Simulation summary

Q: What does r2SCAN meta-GGA give for calcium iron arsenide (CaFe2As2) (space group I4/mmm) (remark: In frozen waves, with the same functional and other k-points, the mode nearest to the one at 239 cm⁻¹ lies at 228, so that frequency is doubtful; In frozen waves, with the same functional and other k-points, the mode nearest to the one at 266 cm⁻¹ lies at 254, so that frequency is doubtful)?
A: The pressure coefficient dω/dp of the highest optical phonon is 5.6 cm-1/GPa, the Grüneisen parameter of the highest-frequency mode is 1.27, the lowest mode Grüneisen parameter γi, excluding modes below 50 cm-1 is 0.6 and the modulus of volume elasticity is 60 GPa.

Q: What does r2SCAN meta-GGA give for La3Re2O10 (space group C2/m)?
A: The pressure coefficient dω/dp of the highest optical phonon is 3.7 cm-1/GPa, the Grüneisen parameter of the highest-frequency mode is 0.59, the lowest mode Grüneisen parameter γi, excluding modes below 50 cm-1 is 0.3 and the modulus of volume elasticity is 128 GPa.